DFT results

SiH₄* + Cl* -> SiH₃* + HCl* on Ni/Si-terminated NiSi (111) was studied in RPBE//rev-vdW-DF2 (remark: DFT didn't follow the whole path), where its activation barrier with respect to the separately adsorbed reactants equals 1.43 eV.
Within transition-state theory on rev-vdW-DF2//r2SCAN+rVV10, the reaction HfCp(NMe2)3 → C11H22HfN3* + H* (by C-H scission; HfCp(NMe2)3 = (cyclopentadienyl)tris(dimethylamido)hafnium) at a full inhibitor layer of trimethylamine (bound by NMe3 → C3H8N* + ½ H2; 3.2 per nm²) on bare Ru(0001) (1.57 nm² cell, gas at 10 Pa) (remark: not checked against measurements; an unconfirmed saddle; assumes that the H is carried off; the inhibitors move aside, over an unknown barrier; with estimated vibrations) is found to have a log10(r_net / s⁻¹) per site at 150 °C, competing reactions neglected of -15.1, a log10(r_net / s⁻¹) per site at 250 °C, competing reactions neglected of -13.6 and a log10(r_net / s⁻¹) per site at 350 °C, competing reactions neglected of -12.5.
Within r2SCAN with semicore states, an O atom (bonded to 1 In and 2 Ga at 1.85 to 2.10 Å) (the higher in coupling of 2 such) in a-In–Ga–Zn–O with cation ratio In:Ga:Zn = 1:2:1 (non-defective cell, melt-quench realization 2) (remark: such values missed their lab check; a learned potential made the glass) is found to have a ¹⁷O C_Q of 5.21 MHz.
Within ωB97M-V//r2SCAN+rVV10, SiMe3(NHSiMe3) adsorbed on bare monoclinic ZrO2(-111) (coverage 0.75 per nm², reacted: split into SiC3H9 (on O) and SiC3H10N (on Zr), 1 Si-N bond opened) (remark: not checked against measurements; other products may be lower) is found to have an energy of reactive adsorption from the gas phase, negative for exothermic adsorption of -2.34 eV.
Within transition-state theory on optB88-vdW//r2SCAN+rVV10, MoO2Cl2 adsorbed on a full inhibitor layer of (dimethylamino)trimethylsilane (bound by SiMe3(NMe2) + H* → SiC3H9* + C2H7N; 0.7 per nm²) on methylated amorphous SiO2 (a model of SiOCH), with 2.8 Si-CH3 and 1.4 OH per nm² (1.45 nm² cell, gas at 10 Pa) (remark: not checked against measurements; one patch of a glass that a learned potential made; the slab may have a lower form; with estimated vibrations) is found to have a lg θeq for molecular adsorption at 400 °C, with no reactions considered of -8.7.
Within DFT (r2SCAN), the F_O-v_O associate in α-alumina (in the q = -1 charge state) (remark: such values missed their lab check, which had only other elements) is found to have an initial-state chemical shift of the aluminum 2p binding energy for one atom 1.3 Å from the centre of the defect, referenced to the perfect lattice of -1.89 eV, an initial-state chemical shift of the aluminum 2p binding energy for one atom 1.4 Å from the centre of the defect, referenced to the perfect lattice of -1.66 eV, an initial-state chemical shift of the aluminum 2p binding energy for one atom 2.6 Å from the centre of the defect, referenced to the perfect lattice of -0.30 eV, an initial-state chemical shift of the aluminum 2p binding energy for one atom 2.9 Å from the centre of the defect, referenced to the perfect lattice of -0.34 eV, an initial-state chemical shift of the aluminum 2p binding energy for one atom 3.1 Å from the centre of the defect, referenced to the perfect lattice of -0.33 eV and an initial-state chemical shift of the aluminum 2p binding energy for one atom 3.3 Å from the centre of the defect, referenced to the perfect lattice of -1.34 eV.
wz-Al₀.₇₅Sc₀.₂₅N with Zr and compensating vacancies on 6.25% and 2.08% of the cation lattice sites, respectively ((0001) thin film under +1% biaxial strain, one quasirandom Al₃₂Sc₁₂Zr₃N₄₈ supercell, monodomain state) was studied in r2SCAN+rVV10, where its clamped-ion piezoelectric coefficient e33 equals -0.36 C/m², its e33, ionic part equals 3.29 C/m² and its elastic constant C33 without internal-strain relaxation equals 362 GPa.
Within DFT (r2SCAN), S on the Al site at the coincidence interface between NiAl(110) and Ta-terminated TaN(0001) in the WC structure (substituting at the Al site of greatest compression, areal density one solute per 1.51 nm², 13:20 cell matching, rotation angle 16.1°, TaN in-plane strains of 1.5% and -0.6%) (remark: not checked against measurements; an idealized interface, with no sites tried inside the TaN) is found to have a solute segregation energy, referenced to a substitutional site in bulk NiAl (negative values favour segregation) of -2.09 eV.